Computed values

[G0W0 from r2SCAN] Hf4NiP in I422, start: r²SCAN: G0W0 electron lifetime at 2 eV = 5.0 fs, electron λ_inel (2 eV, G₀W₀) = 1.7 nm, τ_h at 2 eV (G₀W₀) = 3.5 fs, hot-hole inelastic mean free path λ_h at 2 eV from one-shot GW = 0.5 nm, electron λ_inel (5 eV, G₀W₀) = 0.5 nm
[G0W0 from r2SCAN] ZrAu3 in Pmmn: G0W0 electron lifetime at 2 eV = 6.0 fs, electron λ_inel (2 eV, G₀W₀) = 1.4 nm, electron λ_inel (5 eV, G₀W₀) = 0.9 nm, τ_h at 2 eV (G₀W₀) = 9.1 fs, hot-hole inelastic mean free path λ_h at 2 eV from one-shot GW = 4.3 nm
[G0W0 from r2SCAN] triclinic AlGe in P-1 (remark: a lower bound): G0W0 electron lifetime at 2 eV = 32.9 fs, electron λ_inel (2 eV, G₀W₀) = 33.0 nm, τ_h at 2 eV (G₀W₀) = 32.9 fs, hot-hole inelastic mean free path λ_h at 2 eV from one-shot GW = 25.5 nm
[G0W0 from r2SCAN] HfRu in Fd-3m: G0W0 electron lifetime at 2 eV = 6.3 fs, electron λ_inel (2 eV, G₀W₀) = 2.3 nm, electron λ_inel (5 eV, G₀W₀) = 0.8 nm, τ_h at 2 eV (G₀W₀) = 4.1 fs, hot-hole inelastic mean free path λ_h at 2 eV from one-shot GW = 1.5 nm
[G0W0 from r2SCAN] hexagonal Ti5Sn3 in P63/mcm: G0W0 electron lifetime at 2 eV = 2.84 fs, electron λ_inel (2 eV, G₀W₀) = 0.3 nm, electron λ_inel (5 eV, G₀W₀) = 0.3 nm, τ_h at 2 eV (G₀W₀) = 4.5 fs, hot-hole inelastic mean free path λ_h at 2 eV from one-shot GW = 1.0 nm
[G0W0 from r2SCAN] triclinic Li2Pt2Sn in P-1: G0W0 electron lifetime at 2 eV = 8.2 fs, electron λ_inel (2 eV, G₀W₀) = 6.2 nm, electron λ_inel (5 eV, G₀W₀) = 1.6 nm, τ_h at 2 eV (G₀W₀) = 8.9 fs, hot-hole inelastic mean free path λ_h at 2 eV from one-shot GW = 1.8 nm
[G0W0 from r2SCAN] tetragonal Sr5Ga3 in I4/mcm: G0W0 electron lifetime at 2 eV = 3.7 fs, electron λ_inel (2 eV, G₀W₀) = 0.8 nm, electron λ_inel (5 eV, G₀W₀) = 0.3 nm, τ_h at 2 eV (G₀W₀) = 1.2 fs, hot-hole inelastic mean free path λ_h at 2 eV from one-shot GW = 0.3 nm
[G0W0 from r2SCAN] Sr2Au3Sb in Fmmm: G0W0 electron lifetime at 2 eV = 7.7 fs, electron λ_inel (2 eV, G₀W₀) = 3.3 nm, electron λ_inel (5 eV, G₀W₀) = 0.9 nm, τ_h at 2 eV (G₀W₀) = 4.9 fs, hot-hole inelastic mean free path λ_h at 2 eV from one-shot GW = 2.7 nm
[G0W0 from r2SCAN] orthorhombic PdZnIn in Cmcm: G0W0 electron lifetime at 2 eV = 15.4 fs, electron λ_inel (2 eV, G₀W₀) = 16.9 nm, electron λ_inel (5 eV, G₀W₀) = 3.8 nm, τ_h at 2 eV (G₀W₀) = 11.7 fs, hot-hole inelastic mean free path λ_h at 2 eV from one-shot GW = 5.6 nm
[G0W0 from r2SCAN] Ti4C3 in C2/m: G0W0 electron lifetime at 2 eV = 6.6 fs, electron λ_inel (2 eV, G₀W₀) = 1.9 nm, electron λ_inel (5 eV, G₀W₀) = 0.3 nm, τ_h at 2 eV (G₀W₀) = 8.0 fs, hot-hole inelastic mean free path λ_h at 2 eV from one-shot GW = 1.6 nm
[G0W0 from r2SCAN] tetragonal Nb3Al2 in P4/mbm: G0W0 electron lifetime at 2 eV = 8.6 fs, electron λ_inel (2 eV, G₀W₀) = 3.1 nm, electron λ_inel (5 eV, G₀W₀) = 0.8 nm, τ_h at 2 eV (G₀W₀) = 5.5 fs, hot-hole inelastic mean free path λ_h at 2 eV from one-shot GW = 1.23 nm
[G0W0 from r2SCAN] Li8SrAl4 in I4/mmm: G0W0 electron lifetime at 2 eV = 5.1 fs, electron λ_inel (2 eV, G₀W₀) = 3.1 nm, electron λ_inel (5 eV, G₀W₀) = 0.7 nm, τ_h at 2 eV (G₀W₀) = 2.7 fs, hot-hole inelastic mean free path λ_h at 2 eV from one-shot GW = 1.6 nm
[G0W0 from r2SCAN] TiTa2Mo in Immm: G0W0 electron lifetime at 2 eV = 6.5 fs, electron λ_inel (2 eV, G₀W₀) = 3.0 nm, electron λ_inel (5 eV, G₀W₀) = 0.5 nm, τ_h at 2 eV (G₀W₀) = 3.2 fs, hot-hole inelastic mean free path λ_h at 2 eV from one-shot GW = 0.9 nm
[G0W0 from r2SCAN] orthorhombic Hf2Ga3 in Fdd2: G0W0 electron lifetime at 2 eV = 10.7 fs, electron λ_inel (2 eV, G₀W₀) = 3.7 nm, electron λ_inel (5 eV, G₀W₀) = 0.52 nm, τ_h at 2 eV (G₀W₀) = 6.5 fs, hot-hole inelastic mean free path λ_h at 2 eV from one-shot GW = 2.0 nm
[G0W0 from r2SCAN] trigonal bismuth monotelluride in P-3m1: G0W0 electron lifetime at 2 eV = 21.1 fs, electron λ_inel (2 eV, G₀W₀) = 11.4 nm, electron λ_inel (5 eV, G₀W₀) = 2.1 nm, τ_h at 2 eV (G₀W₀) = 27.6 fs, hot-hole inelastic mean free path λ_h at 2 eV from one-shot GW = 15.2 nm
[G0W0 from r2SCAN] rhombohedral Li2SrMg2 in R-3m: G0W0 electron lifetime at 2 eV = 4.0 fs, electron λ_inel (2 eV, G₀W₀) = 1.6 nm, electron λ_inel (5 eV, G₀W₀) = 0.6 nm, τ_h at 2 eV (G₀W₀) = 2.2 fs, hot-hole inelastic mean free path λ_h at 2 eV from one-shot GW = 1.3 nm
[G0W0 from r2SCAN] monoclinic KTa2Se4 in Pm: G0W0 electron lifetime at 2 eV = 3.1 fs, electron λ_inel (2 eV, G₀W₀) = 1.0 nm, electron λ_inel (5 eV, G₀W₀) = 0.7 nm, τ_h at 2 eV (G₀W₀) = 3.8 fs, hot-hole inelastic mean free path λ_h at 2 eV from one-shot GW = 1.14 nm
[G0W0 from r2SCAN] orthorhombic Y2Ga3 in Cmcm: G0W0 electron lifetime at 2 eV = 6.2 fs, electron λ_inel (2 eV, G₀W₀) = 2.7 nm, electron λ_inel (5 eV, G₀W₀) = 0.7 nm, τ_h at 2 eV (G₀W₀) = 3.2 fs, hot-hole inelastic mean free path λ_h at 2 eV from one-shot GW = 1.4 nm
[G0W0 from r2SCAN] Sc2Ga3 in Fdd2: G0W0 electron lifetime at 2 eV = 4.8 fs, electron λ_inel (2 eV, G₀W₀) = 1.0 nm, electron λ_inel (5 eV, G₀W₀) = 0.3 nm, τ_h at 2 eV (G₀W₀) = 4.5 fs, hot-hole inelastic mean free path λ_h at 2 eV from one-shot GW = 1.9 nm
[G0W0 from r2SCAN] Hf3GeC2 in P63/mmc: G0W0 electron lifetime at 2 eV = 10.4 fs, electron λ_inel (2 eV, G₀W₀) = 5.2 nm, electron λ_inel (5 eV, G₀W₀) = 1.0 nm, τ_h at 2 eV (G₀W₀) = 17.0 fs, hot-hole inelastic mean free path λ_h at 2 eV from one-shot GW = 6.72 nm
[G0W0 from r2SCAN] tetragonal MnCoGa in I4mm, start: r²SCAN: G0W0 electron lifetime at 2 eV = 9.5 fs, electron λ_inel (2 eV, G₀W₀) = 2.7 nm, τ_h at 2 eV (G₀W₀) = 10.7 fs, hot-hole inelastic mean free path λ_h at 2 eV from one-shot GW = 1.8 nm, electron λ_inel (5 eV, G₀W₀) = 1.4 nm, ratio of majority-spin to minority-spin electron inelastic mean free paths at 2 eV (G0W0) = 7.5
[G0W0 from r2SCAN] Ti5Si3N in P63/mcm, start: r²SCAN: G0W0 electron lifetime at 2 eV = 5.5 fs, electron λ_inel (2 eV, G₀W₀) = 1.2 nm, τ_h at 2 eV (G₀W₀) = 6.5 fs, hot-hole inelastic mean free path λ_h at 2 eV from one-shot GW = 1.4 nm, electron λ_inel (5 eV, G₀W₀) = 0.3 nm
[G0W0 from r2SCAN] orthorhombic HfTi2Sb in Cmcm: G0W0 electron lifetime at 2 eV = 6.8 fs, electron λ_inel (2 eV, G₀W₀) = 1.2 nm, electron λ_inel (5 eV, G₀W₀) = 0.4 nm, τ_h at 2 eV (G₀W₀) = 3.7 fs, hot-hole inelastic mean free path λ_h at 2 eV from one-shot GW = 0.6 nm
[G0W0 from r2SCAN] rhombohedral BiScSe2 in R-3m: G0W0 electron lifetime at 2 eV = 17.2 fs, electron λ_inel (2 eV, G₀W₀) = 6.7 nm, electron λ_inel (5 eV, G₀W₀) = 1.7 nm, τ_h at 2 eV (G₀W₀) = 17.2 fs, hot-hole inelastic mean free path λ_h at 2 eV from one-shot GW = 5.8 nm